compound	space group	case	functional	result
orthorhombic Sc2S2Se	Immm, No. 71	+2% uniaxial strain along [001]	r²SCAN	unit-cell edge length a 3.754 Å; unit-cell edge length b 5.103 Å; c 12.10 Å; D_calc 3.339 g cm⁻³; mean NN distance 2.600 Å; shortest bond length from Sc to its first coordination sphere 2.571 Å
tetragonal Zn3Hf	I4/mmm, No. 139	-	rMS-RPBEl	density of states within about 0.4 eV of the Fermi energy 0.319 states/eV per atom